When Nb (Im-3m) is measured, the longitudinal speed of sound is 4.92 km/s (polycrystal, 293 K), the transverse speed of sound is 2100 m/s (bcc) and the Debye temperature is 276 K (calorimetric, low-temperature limit). With GGA-PBEsol, we obtain for Nb (Im-3m) a longitudinal speed of sound in a polycrystal of 5.056 km/s, a transverse speed of sound in a polycrystal of 1.891 km/s and an elastic Debye temperature of 246.2 K.
Calculations on MoTaCN (P3m1) with r²SCAN yield a resistivity from phonons at 300 K (in the basal plane) of 32.42 μΩ cm, a resistivity from phonons at 300 K (along c) of 36.25 μΩ cm, an electron-phonon coupling constant λ of 0.364 and an electrons' mean free path at 300 K of 7.831 nm.